First-principles data

r2SCAN run on Mg-Cu-Zn compound MgCuZn4 in Pmma finished: ΔE_f = -0.07 eV/atom
r2SCAN run on zirconium gold arsenide (Zr4AuAs) in P4/mcc finished: occupation n_4d per Zr atom = 3.1, zirconium 4d band centre (filled states only, Fermi level at zero) = -1.58 eV, occupation n_5d per Au atom = 9.4, gold 5d band centre (filled states only, Fermi level at zero) = -5.51 eV, occupation n_4s per As atom = 1.5, arsenic 4s band centre (filled states only, Fermi level at zero) = -12.00 eV